First-principles data

| Compound | Case | Functional | Remark | Result |
|---|---|---|---|---|
| melt-quenched amorphous InGaZnO4 (quench rate 270 K/ps) | O atom (of a hydroxyl; neighbours Ga at 1.89 Å (which has 5 O), In at 2.27 Å (6 O), Ga at 2.31 Å (5 O); H at 1.002 Å; 1.0 Å from the defect) at interstitial H (charge +1; as a hydroxyl; nearest metals Ga at 2.5 Å, Ga at 2.6 Å, Ga at 2.7 Å, In at 2.8 Å and Zn at 2.8 Å), smeared by 1 eV, energy axis anchored to the peak position measured for ZnO | LAK with a full core hole on r2SCAN geometries | not checked against measurements; a learned potential made the glass | X-ray absorption cross-section σ at O K-edge peak 1 of 2 0.79 Mb; σ_peak (O K-edge, 2nd of 2 peaks) 1.32 Mb |
| amorphous 3:2:1 indium-gallium-zinc oxide | mean spectrum of 8 random O atoms, no defects, quench #5, broadening = 1 eV, energy calibrated to expt. ZnO peak | r2SCAN with a full core hole | not checked against measurements; a learned potential made the glass | σ_peak of the O K-edge absorption (single peak) 0.95 Mb |
| amorphous In-Ga-O with In:Ga = 2:1 | O atom (of a hydroxyl; neighbours Ga at 1.89 Å (which has 4 O), In at 2.33 Å (6 O), In at 2.35 Å (6 O); H at 1.003 Å; 1.0 Å from the defect) at interstitial H (charge +1; as a hydroxyl; nearest metals Ga at 2.3 Å, In at 2.4 Å, Ga at 2.6 Å, In at 3.0 Å and In at 3.4 Å), smeared by 1 eV, energy axis anchored to the peak position measured for ZnO | LAK with a full core hole on r2SCAN geometries | not checked against measurements; a learned potential made the glass | X-ray absorption cross-section σ at O K-edge peak 1 of 4 1.04 Mb; σ_peak (O K-edge, 2nd of 4 peaks) 1.13 Mb; O K-edge absorption cross section at the 3rd of 4 peaks 0.89 Mb; O K-edge absorption cross section at the 4th of 4 peaks 0.46 Mb |
| amorphous Ga-Zn-O with Ga:Zn = 1:5 | O atom (neighbours Zn at 1.94 Å (which has 4 O), Zn at 2.01 Å (4 O), Zn at 2.02 Å (4 O), Zn at 2.03 Å (4 O)), no defects, quench #4, broadening = 1 eV, energy calibrated to expt. ZnO peak | LAK with a full core hole on r2SCAN geometries | not checked against measurements; a learned potential made the glass | X-ray absorption cross-section σ at O K-edge peak 1 of 4 1.06 Mb; σ_peak (O K-edge, 2nd of 4 peaks) 0.58 Mb; O K-edge absorption cross section at the 3rd of 4 peaks 0.54 Mb; O K-edge absorption cross section at the 4th of 4 peaks 0.44 Mb |